DFT results

CuAu-ordered CuInS2 [P-4m2], W substituting for In, 1 in 8
functional: BLYP
total spin moment m<sub>s</sub> of the cell: 1 μB
largest atomic spin magnetic moment: 0.663 μB

KNaAl<sub>2</sub>Si<sub>2</sub> [P4mm], neutral missing Na atom (V<sub>Na</sub>), 48-atom host supercell
functional: r2SCAN+D4
remark: doubtful
total spin moment m<sub>s</sub> of the cell: 0.498 μB
largest atomic spin magnetic moment: 0.041 μB

theta-MnN [I4/mmm], Ni substituting for Mn, 1 in 16
functional: HSEsol
remark: doubtful
total spin moment m<sub>s</sub> of the cell: 2.251 μB

Ga2PAs [P-4m2], neutral Ga-on-As antisite, 32-atom cell
functional: DFT (LDA)
remark: doubtful
total spin moment m<sub>s</sub> of the cell: 0.000 μB

15R-SiC, Mn-for-Si substitution (Mn<sub>Si</sub>) (site 2 of 5), substitution level 1/20
functional: r2SCAN+rVV10
total spin moment m<sub>s</sub> of the cell: 3 μB
largest atomic spin magnetic moment: 2.726 μB

alpha-SrTa<sub>2</sub>O<sub>6</sub>, Hf-for-Sr substitution (Hf<sub>Sr</sub>), substitution level 1/4
functional: DFT (r2SCAN)
remark: doubtful: the moment doesn't fit the electron count, so bands are partly filled on this k-mesh
total spin moment m<sub>s</sub> of the cell: 0.667 μB
largest atomic spin magnetic moment: 0.121 μB

InGaSeTe [P6<sub>3</sub>mc], Cd-for-In substitution (Cd<sub>In</sub>), substitution level 1/8
functional: rVV10
remark: doubtful: the moment doesn't fit the electron count, so bands are partly filled on this k-mesh
total spin moment m<sub>s</sub> of the cell: 0.532 μB
largest atomic spin magnetic moment: 0.025 μB

CdZn<sub>2</sub>Se<sub>3</sub> [P3m1], Cu-for-Zn substitution (Cu<sub>Zn</sub>) (site 1 of 2), substitution level 1/8
functional: DFT (LDA)
remark: doubtful: the moment doesn't fit the electron count, so bands are partly filled on this k-mesh
total spin moment m<sub>s</sub> of the cell: 0.630 μB
largest atomic spin magnetic moment: 0.172 μB

Ba2LaRuO6 [R-3], Ti substituting for Ba, 1 in 8
functional: DFT (PBEsol)
remark: not the ground state
total spin moment m<sub>s</sub> of the cell: 10 μB
largest atomic spin magnetic moment: 1.377 μB

ordered SiS<sub>0.5</sub>Se<sub>1.5</sub> [Cm], Sb-for-Si substitution (Sb<sub>Si</sub>), 12.5% Sb doping
functional: rVV10
remark: doubtful: the k-mesh, or the interpolation on it, may be too coarse
total spin moment m<sub>s</sub> of the cell: 0.333 μB
largest atomic spin magnetic moment: 0.076 μB

NaPbIrH<sub>6</sub> [F-43m], Bi-for-Pb substitution (Bi<sub>Pb</sub>), substitution level 1/4
functional: DFT (r2SCAN)
remark: doubtful
total spin moment m<sub>s</sub> of the cell: 0.333 μB
largest atomic spin magnetic moment: 0.060 μB

Hf<sub>5</sub>ZrN<sub>4</sub>O<sub>6</sub> [Cm], F-for-O substitution (F<sub>O</sub>) (site 2 of 6), 8.33% F doping
functional: hybrid DFT (HSE06)
remark: doubtful
total spin moment m<sub>s</sub> of the cell: 0.000 μB
largest atomic spin magnetic moment: 0.000 μB

chalcopyrite CuAlS<sub>2</sub> [I-42d], Fe-for-Al substitution (Fe<sub>Al</sub>), substitution level 1/8
functional: DFT (PBEsol)
total spin moment m<sub>s</sub> of the cell: 5 μB
largest atomic spin magnetic moment: 3.268 μB

Tl2Cu2ZrS4 [C2/m], neutral S-on-Cu antisite, 27-atom cell
functional: DFT (r2SCAN)
remark: doubtful: the moment doesn't fit the electron count, so bands are partly filled on this k-mesh
total spin moment m<sub>s</sub> of the cell: 0.569 μB
largest atomic spin magnetic moment: 0.062 μB

M-YTaO<sub>4</sub>, Ru-for-Ta substitution (Ru<sub>Ta</sub>), substitution level 1/4
functional: optPBE-vdW
total spin moment m<sub>s</sub> of the cell: 3 μB
largest atomic spin magnetic moment: 1.865 μB

tetragonal SrHfO<sub>3</sub> [I4/mcm], Rh-for-Hf substitution (Rh<sub>Hf</sub>), substitution level 1/6
functional: DFT (PBEsol)
total spin moment m<sub>s</sub> of the cell: 1 μB
largest atomic spin magnetic moment: 0.482 μB

Sb2Se2Te [R-3m], Fe substituting for Sb, 1 in 14
functional: r2SCAN+rVV10
total spin moment m<sub>s</sub> of the cell: 5 μB
largest atomic spin magnetic moment: 3.662 μB

BaO<sub>6</sub>Br<sub>2</sub> [C2/c], neutral missing Ba atom (V<sub>Ba</sub>), 36-atom host supercell
functional: DFT (r2SCAN)
total spin moment m<sub>s</sub> of the cell: 2 μB
largest atomic spin magnetic moment: 0.135 μB

La<sub>3</sub>LuO<sub>6</sub> [R-3], neutral native Lu interstitial (Lu<sub>i</sub>), 40-atom host supercell
functional: DFT (PBEsol)
total spin moment m<sub>s</sub> of the cell: 1 μB
largest atomic spin magnetic moment: 0.028 μB

Ti<sub>2</sub>CN [P3m1], vanadium-for-Ti substitution (site 6 of 6), substitution level 1/24
functional: hybrid DFT (HSE06)
remark: doubtful
total spin moment m<sub>s</sub> of the cell: 2.392 μB

Sn2CN2O [Pccn], Br substituting for O, 1 in 8
functional: r2SCAN+rVV10
total spin moment m<sub>s</sub> of the cell: 1 μB
largest atomic spin magnetic moment: 0.069 μB

YAlO3 [Pnma], H substituting for O (5-fold site), 8.33% H
functional: SOGGA
total spin moment m<sub>s</sub> of the cell: 0.999 μB
largest atomic spin magnetic moment: 0.220 μB

orthorhombic AgCNS [Pnnm], Se substituting for Ag, 1 in 8
functional: AM05
total spin moment m<sub>s</sub> of the cell: 0.967 μB
largest atomic spin magnetic moment: 0.363 μB

WMo2CrN4 [P3m1], Sn substituting for Cr (site 1 of 2), 25% Sn
functional: hybrid DFT (HSE06)
total spin moment m<sub>s</sub> of the cell: 6.654 μB
largest atomic spin magnetic moment: 2.565 μB